First-principles data

orthorhombic Sb2Se3 (space group Pnma, #62), Er_Sb defect, Wyckoff position 4c, coordinated by 6 Se at an average distance of 2.95 Å
functional: HSE06
minimum Er–Se interatomic distance in charge state +2: 2.85 angstrom
off-center displacement of Er (charge state +2): 0.72 angstrom
minimum Er–Se interatomic distance in charge state 0: 2.85 angstrom
off-center displacement of Er (charge state 0): 0.37 angstrom
minimum Er–Se interatomic distance in charge state -2: 2.80 angstrom
off-center displacement of Er (charge state -2): 0.41 angstrom